First-principles data

Q: What does HISS give for Fe on Ga's site next to Ge on Ga's site in wurtzite GaN (P63mc) (net spin 5 μB at charge +1 and 4 μB at charge 0) (remark: such values missed their lab check)?
A: The photon energy of vertical emission on electron capture at charge +1, if radiative is 1.22 eV, the vertical optical ionization energy, electron to the conduction band, initial charge state 0 is 2.45 eV, the vertical emission energy for radiative capture of a hole by the defect in charge state 0 is 1.61 eV and the vertical photoionization energy for hole emission from charge state +1 is 2.84 eV.

Q: What does HSE06 give for a vacancy of Al next to a vacancy of N in wurtzite AlN (P63mc) (net spin 0 μB at charge 0 and 1 μB at charge -1) (remark: a lower electronic state was found; such energies were too low in their lab check)?
A: The photon energy of vertical emission on electron capture at charge 0, if radiative is 1.77 eV, the vertical optical ionization energy, electron to the conduction band, initial charge state -1 is 4.43 eV, the vertical emission energy for radiative capture of a hole by the defect in charge state -1 is 1.17 eV and the vertical photoionization energy for hole emission from charge state 0 is 3.82 eV.

Q: What does HSE06 give for an Ag substitutional on Hf in ordered Hf0.5Zr0.5O2 (Pc) (spin-polarized, total moment 0 μB at charge state -1 and 1 μB at charge state -2) (remark: the host also self-traps holes; such energies were too low in their lab check)?
A: The vertical emission energy for radiative capture of a hole by the defect in charge state -2 is 0.77 eV and the vertical photoionization energy for hole emission from charge state -1 is 2.92 eV.

Task: estimate the r2SCAN result for a vanadium substitutional on Mg in rock salt MgO (spin-polarized, total moment 1 μB at charge state +2 and 2 μB at charge state +1) (remark: such energies were too low in their lab check).
Answer: photon energy of vertical emission on electron capture at charge +2, if radiative 3.15 eV, vertical optical ionization energy, electron to the conduction band, initial charge state +1 5.46 eV, vertical emission energy for radiative capture of a hole by the defect in charge state +1 0.23 eV and vertical photoionization energy for hole emission from charge state +2 2.54 eV

Task: estimate the HSE06 result for a C substitutional on Al in α-Al2O3 (R-3c) (spin-polarized, total moment 1 μB at charge state 0 and 0 μB at charge state -1) (remark: it has rearranged away from the named sites; such energies were too low in their lab check).
Answer: photon energy of vertical emission on electron capture at charge 0, if radiative 0.45 eV, vertical optical ionization energy, electron to the conduction band, initial charge state -1 5.82 eV, vertical emission energy for radiative capture of a hole by the defect in charge state -1 2.30 eV and vertical photoionization energy for hole emission from charge state 0 7.66 eV

Task: estimate the HISS result for Au on Ga's site in β-Ga2O3 (C2/m) (on the Ga site with 6 O neighbours at a mean 2.00 Å, net spin 1 μB at charge -1 and 0 μB at charge -2) (remark: it has rearranged away from the named sites; the host also self-traps holes; such values missed their lab check).
Answer: vertical emission energy for radiative capture of a hole by the defect in charge state -2 2.54 eV

Task: estimate the DD-r²SCAN result for a N substitutional on O neighboring a vacant O site in monoclinic HfO2 (O sites with 4 Hf ligands, mean bond length 2.20 Å, and 3 Hf ligands, mean bond length 2.08 Å, net spin moment 0 μB when the charge is +1 and 1 μB when it is 0) (remark: such values missed their lab check).
Answer: photon energy of vertical emission on electron capture at charge +1, if radiative 0.91 eV and vertical optical ionization energy, electron to the conduction band, initial charge state 0 3.34 eV

Task: estimate the DD-r²SCAN result for interstitial Pt in zinc-blende GaAs (F-43m) (net spin 1 μB at charge +1 and 0 μB at charge 0) (remark: such values missed their lab check).
Answer: photon energy of vertical emission on electron capture at charge +1, if radiative 0.84 eV and vertical photoionization energy for hole emission from charge state +1 0.51 eV